Calculated properties

According to r2SCAN+rVV10, orthorhombic FeLi₂O₃ [Cmc2₁, orthorhombic] has a magnetic moment per atom of 0.0 μB/atom.

According to DFT (PBE), La2CoAlO6 [P4/mmm] has a magnetic moment per atom of 0.1 μB/atom.

According to r2SCAN+rVV10, monoclinic NiPt₂Co [Cm, monoclinic] (-1.5% uniaxial strain parallel to [100]) has a magnetic moment per atom of 0.9 μB/atom.

According to DFT (PBE), rhombohedral Mn₂BiScO₆ [R3, rhombohedral] has a magnetic moment per atom of 0.8 μB/atom.

According to hybrid DFT (HSE06), As2FeAlSe6 [R3m] has a magnetic moment per atom of 0.3 μB/atom.

At the WC level, a 2D form of WVTe₄ shows a magnetic moment per atom of 0.1 μB/atom.

At the DFT (PBEsol) level, tetragonal Ru₂CaSrO₆ [I4̄2m, tetragonal] (-1.6% biaxial strain parallel to (001)) shows a magnetic moment per atom of 0.3 μB/atom.

According to rSCAN, orthorhombic V₃WO₈ [Pmmm, orthorhombic] (+6.75% shear, axes [010] and [001]) has a magnetic moment per atom of 0.4 μB/atom.